Simulation summary

Bi2 Sb1 Sc1 Se6 (space group R3m)
functional: PET-OMAD-S+D3(BJ) (machine-learned potential)
volume: 25.0 Å^3/atom